At the PBEsol level, Pb6S3SeTe2 [C2/m] (+1.8% shear strain between [010] and [100]) (remark: without LO-TO splitting) shows a highest-frequency Γ mode without LO–TO splitting of 190 cm⁻¹.

At the optPBE-vdW level, CoIr5 [#123] shows a density of electronic states g(E) within roughly 0.4 eV on either side of the Fermi level of 1.155 states/eV per atom, a DOS spin polarization near EF of -6.22 % and a largest atomic spin magnetic moment of 1.270 μ_B.

At the DD-r²SCANH level, AsCa4ClSe2 [#139] shows a calculated minimum direct band gap of 2.724 eV.

According to GW (G0W0 from HSE06), magnesium metastannate [#155] has a calculated minimum direct band gap of 5.011 eV.